First-principles data

RbNbO3 (rubidium niobate) (R-3c) by DFT (r2SCAN) => D_calc 4.62 g cm⁻³, formation energy ΔEcp relative to the most competing phases 9 meV atom⁻¹, cohesive energy (E_coh) 5.86 eV per atom
BiMoO4 (bismuth molybdenum oxide) (Cmcm) by r2SCAN+rVV10 => D_calc 7.64 g cm⁻³, cohesive energy (E_coh) 5.20 eV per atom, DOS at the Fermi level 0.195 per eV per atom
α-quartz silicon dioxide (P3221) by DFT (r2SCAN) => bulk modulus K 38 GPa; vs experiment: bulk modulus = 36.5 GPa (quartz)
HfSnWSe6 (hafnium tin tungsten selenide) (P3m1) by r2SCAN+rVV10 => D_calc 7.39 g cm⁻³, formation energy ΔEcp relative to the most competing phases 115 meV atom⁻¹, cohesive energy (E_coh) 4.62 eV per atom
UNb3 intermetallic (P21/m) by DFT (r2SCAN) => calculated energy gap 0.00 eV
Ag3ZrNbS5 (silver zirconium niobium sulfide) (P3) by r2SCAN+rVV10 => D_calc 5.51 g cm⁻³, formation energy ΔEcp relative to the most competing phases 42 meV atom⁻¹, cohesive energy (E_coh) 4.68 eV per atom, DOS at the Fermi level 0.12 per eV per atom
Li6MgF8 (Fm-3m) by DFT (r2SCAN) => D_calc 2.70 g cm⁻³, formation energy ΔEcp relative to the most competing phases 42 meV atom⁻¹, cohesive energy (E_coh) 4.48 eV per atom
MgAl2Se4 (R-3m) by DFT (r2SCAN) => average volume per atom 24.6 Å³ per atom
Ti8Rh7Bi8 intermetallic (F-43m) by r2SCAN+rVV10 => D_calc 9.80 g cm⁻³, cohesive energy (E_coh) 4.89 eV per atom
Ga3WN5 (gallium tungsten nitride) (P21) by DFT (r2SCAN) => average volume per atom 13.0 Å³ per atom
ThSe2 (thorium diselenide) (Pnma), (010)-oriented surface by r2SCAN+rVV10 => γ_surf 0.75 J/m2
Sn3MgAs2Br2 (P-3m1) by r2SCAN+rVV10 => E_f -0.66 eV per atom